With PET-OMat-S (machine-learned potential), we obtain for Co1 Ir1 Mo1 W1 (space group Pmmm) (+2.4% biaxial strain in the (001) plane, other dimensions held) a strain energy of 28.94 meV atom⁻¹ and an average in-plane stress (tensile positive) of 13.05 GPa.
With DFT (PBEsol), we obtain for Al4 As1 Sb3 (space group P-4m2) (+2% uniaxial strain along [100], other dimensions held) a strain energy of 3.421 meV atom⁻¹ and an applied uniaxial stress (σ > 0 for tension) of 1.999 GPa.
Calculations on As1 Ga1 In1 N1 (space group R3m) (-3% biaxial strain in the (0001) plane) with MACE-MPA-0 (machine-learned potential) yield a strain energy of 12.19 meV atom⁻¹ and an average in-plane stress (tensile positive) of -3.225 GPa.
With DFT (PBEsol), we obtain for RbYS2 (space group P63/mmc) (+0.75% biaxial strain in the (10-10) plane) a strain energy of 0.852 meV atom⁻¹ and an average in-plane stress (tensile positive) of 0.683 GPa.